According to r2SCAN, a neutral vacant O site (Va_O) (next to 3 Bi) in AgBi2O3F (P21/m) (28-atom host supercell, chemical potentials taken from the elemental phases) has a defect formation energy of 3.45 eV. At the r2SCAN+D3(BJ)-ATM level, a neutral Sb-on-Sn antisite defect (Sb_Sn) (next to 11 Ag and 1 Cu) in Ag11CuSn3Sb (Pmm2) (32-atom host supercell, chemical potentials taken from the elemental phases) shows a defect formation energy of 0.10 eV. According to r2SCAN, a neutral vacant Cu site (Va_Cu) (site 1 of 3) in Cu6TaVTe8 (P-4m2) (32-atom host supercell, chemical potentials taken from the elemental phases) has a defect formation energy of 0.98 eV. According to N12, a neutral vacant Nb site (Va_Nb) (next to 4 C) in AlNbCN (P3m1) (36-atom host supercell, chemical potentials taken from the elemental phases) (remark: doubtful: it includes the strain energy of another functional's geometry) has a defect formation energy of 6.07 eV. According to HSE06, a neutral Ag vacancy in AgCu3Al2 (P3m1) (54-atom cell, from the pure elements) (remark: doubtful: it includes the strain energy of another functional's geometry) has a defect formation energy of 0.35 eV. At the PET-OMat-S (machine-learned potential) level, a neutral vacant Mo site (Va_Mo) (site 2 of 4) in TaWMo4P6 (P1) (36-atom host supercell, chemical potentials taken from the elemental phases) shows a defect formation energy of 2.26 eV. According to AM05, a neutral Ba vacancy (site 2 of 2) in Ba3CaSn2O9 (P-3m1) (30-atom cell, from the pure elements) (remark: doubtful: it includes the strain energy of another functional's geometry) has a defect formation energy of 9.20 eV. At the r2SCAN level, a neutral N interstitial in Mn2Co3Ni3 (P4mm) (32-atom cell, from the pure elements) shows a defect formation energy of 0.06 eV. At the PBEsol level, a neutral S-on-Se antisite (site 2 of 4) in Mg3Cd3S2Se4 (Cm) (36-atom cell, from the pure elements) shows a defect formation energy of -0.29 eV. According to r2SCAN+rVV10, a neutral vacant Al site (Va_Al) (site 8 of 9) in Pt5NiAl9 (P3m1) (45-atom host supercell, chemical potentials taken from the elemental phases) has a defect formation energy of 3.05 eV. According to HSE06, a neutral vacant Al site (Va_Al) in Pt3AgCu2Al2 (Pmmm) (32-atom host supercell, chemical potentials taken from the elemental phases) (remark: doubtful: it includes the strain energy of another functional's geometry) has a defect formation energy of 2.39 eV. According to SevenNet-0 (machine-learned potential), a neutral Li interstitial defect (Li_i) in Pb4S2SeTe (P-1) (32-atom host supercell, chemical potentials taken from the elemental phases) has a defect formation energy of -0.97 eV. At the BEEF-vdW level, a neutral B interstitial defect (B_i) in Zr2Co2Al (Immm) (30-atom host supercell, chemical potentials taken from the elemental phases) (remark: doubtful: it includes the strain energy of another functional's geometry) shows a defect formation energy of 0.05 eV. According to PBEsol, a neutral C-on-Si antisite defect (C_Si) (next to 3 C) in Si3C (P-3m1) (32-atom supercell, Si-rich conditions) has a defect formation energy of 3.33 eV. According to HSE06, a neutral Pd vacancy (site 2 of 5) in VCrPd14 (P4/mmm) (32-atom cell, from the pure elements) (remark: doubtful: it includes the strain energy of another functional's geometry) has a defect formation energy of 0.90 eV. According to r2SCAN, a neutral vacant N site (Va_N) (site 4 of 6) in Mg3Y2Si3N8 (Pm) (32-atom host supercell, chemical potentials taken from the elemental phases) has a defect formation energy of 3.70 eV. According to r2SCAN, a neutral vacant As site (Va_As) in SrBeAsH (P3m1) (36-atom host supercell, chemical potentials taken from the elemental phases) has a defect formation energy of 4.72 eV. At the HSE06 level, a neutral vacant Sc site (Va_Sc) (site 2 of 2) in Sc2SbS (R3m) (28-atom host supercell, chemical potentials taken from the elemental phases) (remark: doubtful: it includes the strain energy of another functional's geometry) shows a defect formation energy of 2.34 eV. At the r2SCAN+SOC level, a neutral vacant C site (Va_C) (next to 3 Ti and 3 V) in Ti4TaV3C4 (R3m) (24-atom host supercell, chemical potentials taken from the elemental phases) (remark: doubtful: it includes the strain energy of another functional's geometry) shows a defect formation energy of 2.67 eV. According to HSE06, a neutral vacant As site (Va_As) (site 2 of 3) in Ga6As5Sb (Pmm2) (24-atom host supercell, chemical potentials taken from the elemental phases) (remark: doubtful: it includes the strain energy of another functional's geometry) has a defect formation energy of 3.54 eV. At the SevenNet-l3i5 (machine-learned potential) level, a neutral Al-on-Ru antisite (8-fold site) in Ru3PtAl4 (R-3m) (32-atom cell, from the pure elements) shows a defect formation energy of 0.30 eV. According to HSE06, a neutral vacant Te site (Va_Te) in ordered ScTe0.5Se0.5 (R-3m) (28-atom host supercell, chemical potentials taken from the elemental phases) (remark: doubtful: it includes the strain energy of another functional's geometry) has a defect formation energy of 3.61 eV. According to r2SCAN, a neutral vacant Cr site (Va_Cr) (site 1 of 2) in MgFeCr4O8 (Imm2) (28-atom host supercell, chemical potentials taken from the elemental phases) has a defect formation energy of 4.28 eV. According to LDA, a neutral vacant Cu site (Va_Cu) (site 2 of 11) in Cu11Sb3 (Pm) (28-atom supercell, Cu-rich conditions) (remark: doubtful: it includes the strain energy of another functional's geometry) has a defect formation energy of 0.08 eV.